DFT results

1. α-cristobalite SiO2(101) with 4.9 single silanols per nm², reaction O-H* + ZnMe2 → O-ZnMe* + CH4 (first ligand exchange), 1.63 nm² cell: transition-state theory on r2SCAN+rVV10 (remark: this method missed its lab check on barriers) decadic logarithm of the rate of passage over the barrier (s⁻¹ per empty site) starting from gas at 1 Torr and 100 °C 1.7, decadic logarithm of the rate of passage over the barrier (s⁻¹ per empty site) starting from gas at 1 Torr and 200 °C 1.6, decadic logarithm of the rate of passage over the barrier (s⁻¹ per empty site) starting from gas at 1 Torr and 300 °C 1.5, decadic logarithm of the rate of passage over the barrier (s⁻¹ per empty site) starting from gas at 1 Torr and 400 °C 1.5, decadic logarithm of the unimolecular rate constant (s⁻¹) for reaction of the adsorbed complex at 100 °C 6.0, decadic logarithm of the unimolecular rate constant (s⁻¹) for reaction of the adsorbed complex at 200 °C 7.3